{"formula": "Te-substituted 4H-SiC (P63mc, 2.08% of C atoms replaced, dopant density 1.0×10²¹ cm⁻³)", "case": "periodic array of neutral dopants, site beside 4 Si (hexagonal), at the undoped r2SCAN lattice, site symmetry m, no spin-orbit coupling", "xc": "HSE06 on r2SCAN geometries", "remark": "not checked against measurements; another form is close in energy, and other methods may prefer it; the conduction band edge is ill-defined", "shift on doping of the fourth-lowest level into which the conduction band edge splits [eV]": 0.123, "spectral weight of the fourth-lowest level into which the conduction band edge splits [%]": 13}